MACE-MPA-0 (machine-learned potential) gives a Li_{Ba} center in cubic BaZrO3 in Pm-3m (on 1 of 7 sublattice sites) a substitution energy of 3.7 eV.
LDA predicts that LaGe2NbO8 in I-4m2 (remark: doubtful) has a m_e* of 2.34 mₑ.
CHGNet 0.3.0 (machine-learned potential) gives the (110) surface plane of zinc-blende AlAs (8.0 Å slab) a surface energy per unit area of 0.4 J/m².
PET-OMAD-S (machine-learned potential) predicts that the (11-20) surface of CuPt-ordered InAlP2 in R3m (4.1 Å film) has a surface energy per unit area of 0.7 J/m².
PBEsol gives the (110) surface plane of PtNiGeSi in Pmm2 (7.1 Å slab) a surface energy per unit area of 0.8 J/m².
PET-MAD-S 1.6+D3(BJ) (machine-learned potential) predicts that the (110) surface plane of ordered Ba0.5Sr0.5Si2 in C2221 (13.3 Å slab) has a surface energy per unit area of 1.0 J/m².
r2SCAN gives a neutral V vacancy in VPt3 in Pm-3m (32-atom cell, Pt-rich) (remark: doubtful: it includes the strain energy of another functional's geometry) a formation energy of 0.0 eV.
LAK gives YRh2 in Fd-3m a density of electronic states g(E) within roughly 0.4 eV on either side of the Fermi level of 0.627 states/eV per atom.
r2SCAN gives ordered Hg0.4Zn0.6S0.4Te0.6 in Cm a computed E_g of 0.0 eV.
PBE+D3(BJ) predicts that a two-dimensional crystal of ordered In0.5Ga0.5S in R3m (4L) (remark: doubtful) has an ionization energy of 5.0 eV.
PBEsol predicts that CdZnSeS in I212121 has a mean bond length at the Se site for 4-fold coordination of 2.536 angstrom.
r2SCAN predicts that the (100) surface plane of CaLaAlO4 in I4mm (9.3 Å slab) has an ionization energy of 4.5 eV.
PBE+D3(BJ) gives Sc4COCl4 in P2/m a volume of 17 A^3/atom.
r2SCAN gives the (100) surface plane of HfSnO4 in Cmmm (10.2 Å slab) an electron affinity χ of 5.9 eV.
PBEsol gives Ta3Ge5Si in C2 (remark: doubtful: it includes the strain energy of another functional's geometry) a ΔE_f of -0.3 eV/atom.
r2SCAN gives the (11-20) surface plane of ordered AlP0.6As0.4 in R3m (5.9 Å slab) an ionization energy of 5.7 eV.
PBE predicts that PtCuAl in Ima2 has a cell parameter a of 4.634 angstrom, a lattice parameter b of 6.546 angstrom, a lattice parameter c of 5.609 angstrom, a calculated density of 11.15 g/cc, a mean NN distance of 2.472 angstrom and a shortest interatomic distance of 2.317 angstrom.
r2SCAN+rVV10 predicts that the (010) surface of NiSb2 in Pnnm (9.4 Å film) has a density of electronic states g(E) within roughly 0.2 eV on either side of the Fermi level of 0.509 states/eV per atom.
PBEsol predicts that the (100) surface plane of ScNi2Si2 in I4/mmm (7.6 Å slab) has a density of electronic states g(E) within roughly 0.2 eV on either side of the Fermi level of 0.719 states/eV per atom.
HSEsol gives ordered Cd0.6Zn0.4S in Cm a computed direct band gap of 2.212 eV.
PBE predicts that a Hg_{Na} center (site 2 of 2) in ordered NaTa0.5Nb0.5O3 in C2 (Hg doping level: 16.7%) has a total spin moment per cell of 1 μB and a largest atomic spin magnetic moment of 0.330 μB.
PW91 gives PbSbAsO6 in P312 (remark: doubtful: it includes the strain energy of another functional's geometry) an energy relative to the composition-weighted average of PbAs2O6 and PbSb2O6 in their P-31m forms of 13.71 meV per atom.
SevenNet-0 (machine-learned potential) gives the (010) surface plane of Na2MnCl4 in Pbam (6.0 Å slab) a surface energy per unit area of 0.3 J/m².
HSE06@PBE predicts that the (11-20) surface plane of ordered Cd0.5Mg0.5S0.5Te0.5 in P3m1 (8.6 Å slab) has an electron affinity χ of 3.6 eV.